{"formula": "α-cristobalite SiO2(101) with 4.9 single silanols per nm²", "case": "reaction O-H* + In(acac)3 → O-In(acac)2* + Hacac (first ligand exchange), 1.63 nm² cell", "xc": "HSE06-D3(BJ)//r²SCAN+rVV10 with a ωB97M-V cluster correction", "remark": "not checked against measurements", "reactant adsorption energy (negative if bound) [eV]": -1.57, "energy of the separated products relative to the separated reactants [eV]": -0.58, "pre-desorption reaction energy E_rxn (vs. separated reactants) [eV]": -1.52, "desorption energy E_des of the gaseous product [eV]": 0.94}